DFT results

Crystal & Space group & Case & Functional & Remark & Effective mass of electrons [m_e] \\
\hline
GeHfO4 & Cmmm & - & PBE & - & 0.36 \\
anatase hafnium dioxide & - & +0.5% biaxial strain in the (001) plane & LDA & - & 0.58 \\
Ga3AlO6 & Cm & +1% uniaxial strain along [010] & PBEsol & - & 0.27 \\
tetragonal perovskite LaLiTi2O6 & - & - & r2SCAN+D3(BJ) & doubtful & 0.65 \\
BiSbS3 & C2, No. 5 & +1% biaxial strain in the (001) plane & r2SCAN+D4 & doubtful: the k-points may have missed a band edge, or a crossing of bands & 0.66 \\
Sr2TiPbO6 & Amm2 & - & MS2 & - & 0.42 \\
CaSrTi2O6 & Pmm2, No. 25 & - & PBE+U & - & 0.67 \\
CdZnGa4O8 & F-43m & on the lattice of CdZnIn4O8 & PBE & - & 0.11 \\
Hf2Se3S & - & two-dimensional crystal & PBEsol & - & 0.31 \\
elpasolite Cs2KInF6 & - & - & mBJ & - & 0.86 \\
GaAlN2 & P3m1, No. 156 & +2.4% biaxial strain in the (0001) plane & LDA & - & 0.24 \\
Tl2InI3 & Cmmm & at 1.5 GPa & PBEsol & - & 0.25 \\
Sn2BiPCl2 & - & two-dimensional crystal & r2SCAN+SOC & - & 0.14 \\
HfGeN2 & C2/m & - & PBEsol & - & 0.41 \\
WMoS4 & P-6m2, No. 187 & +3% biaxial strain in the (0001) plane, other dimensions held & GFN1-xTB (tight binding) & doubtful: it relaxed to a cell whose proportions differ from the given one's by over 8% & 0.78 \\
SnGeSi2O8 & Cmmm, No. 65 & - & SCAN & - & 0.30 \\
In2GeHfO7 & Cm, No. 8 & +3% biaxial strain in the (001) plane & PBE & - & 0.37 \\
RbKO8Br2 & R3m, No. 160 & - & LDA & - & 0.51 \\
Li5AsO & F-43m & - & r2SCAN & - & 0.15 \\
delafossite copper tantalum nitride & R-3m, No. 166 & -1.6% biaxial strain in the (10-10) plane & GLLB-SC & doubtful & 0.47 \\
MgZnO2 & Pm & - & PBE & - & 0.26 \\
YScGaN3 & P3m1, No. 156 & - & r2SCAN & - & 0.39 \\
HfSn3O8 & I-42m, No. 121 & - & PBEsol & - & 0.22 \\
HgMg3S2Se2 & Cmm2, No. 35 & - & AM05 & - & 0.17 \\